Calculated properties

Crystal, System, Method, Result
antipolar orthorhombic (Pbca) ZrO2 with Ge on 6.25% of the cation sites and uncompensated vacancies on 1.56% of the O sites, "stress-free, one quasi-random Zr30Ge2O63 cell", r2SCAN+rVV10, V per cation 33.56 Å3
"polar orthorhombic HfO₂ whose cation sites are 6.25% Y and 3.12% Ti, with 1.56% of the O sites vacant to compensate", "stress-free, one quasi-random Hf29Y2TiO63 cell, uniform polarization reversal with oxygen crossing the cation planes, through Pbcm", r2SCAN+rVV10, average volume per cation in the transition-state structure 32.82 Å3; computed band gap Eg (at the transition state) 3.25 eV